* In4PAs3 (R-3m): DFT (PBEsol) elastic constant C33 97.18 GPa, elastic constant C44 43.52 GPa, Poisson's ratio (Hill average) 0.329, longitudinal speed of sound in a polycrystal 4.086 km/s, transverse speed of sound in a polycrystal 2.062 km/s, elastic Debye temperature 245.7 K
* Zn2SnSiAs4 (I-42m), neutral interstitial Si (Si_i), 32-atom simulation cell: r2SCAN+rVV10 (remark: doubtful) net spin moment of the cell 0.222 μB, largest spin moment on one atom 0.026 μB
* iron aluminum boride Fe2AlB2 (P4/mbm), substitutional Pb impurity at the Al site (Pb_Al), 1-in-6 replacement: HSE06 hybrid DFT density of states within about 0.4 eV of the Fermi level 0.133 states/eV per atom, spin polarisation near the Fermi level 22.42 %, net spin moment of the cell 19.01 μB, largest spin moment on one atom 1.841 μB
* beryllium zinc mercury sulfide Be2ZnHgS4 (Pm): DFT (PBEsol) energy of formation -0.75 eV/atom
* VPtSe3Te, substitutional I impurity at the Se site (I_Se) (site 3 of 3) in a sheet, 16.7% I doping: HSE06 hybrid DFT net spin moment of the cell 1.222 μB, largest spin moment on one atom 1.413 μB
* Mg4SnSiO8 (C2/m), neutral interstitial O (O_i), supercell size: 28 atoms, reference: pure elements: optB88-vdW (remark: doubtful: it includes the strain energy of another functional's geometry) defect formation energy 1.39 eV
* PbSn2S2Se (Cmc21), (001) surface, 8.8 Å film: PET-MAD-S 1.6 (machine-learned potential) surface energy 0.19 J/m2
* cesium zinc bromide CsZnBr3 (C2/m): r2SCAN meta-GGA calculated smallest direct gap 4.357 eV
* strontium scandium ruthenium oxide Sr2ScRuO6 (C2/m), neutral interstitial O (O_i), 30-atom simulation cell: r2SCAN meta-GGA (remark: not the ground state) calculated widest gap near the Fermi level 0.685 eV, calculated gap between filled and empty levels 0.685 eV
* intermetallic Ca3Ag2Zn (P4/mmm), (110) slab, film 10.2 angstroms in thickness: MACE-MPA-0 (machine-learned potential) surface energy 0.54 J/m2
* PbSnSSe (R-3m): HSE06 hybrid DFT (remark: doubtful: the gap is so narrow that the bands may be inverted) mean electron mass 0.10 m_e
* HfZr2Ti3N6 (P2/m), neutral C interstitial, 24-atom cell: r2SCAN+SOC density of states within about 0.4 eV of the Fermi level 0.352 states/eV per atom